Computed values

MgC2 (C2/m) / PET-OMat-S (machine-learned potential) / volume 12.3 Å³ per atom
triclinic In2AuAg2Sb2 (#2) / r²SCAN / volume 24.4 Å³ per atom
tetragonal GaCuSrN (#129) / PBEsol / volume 16.7 Å³ per atom
monoclinic CuIr (#12) / PET-OMat-S (machine-learned potential) / volume 13.4 Å³ per atom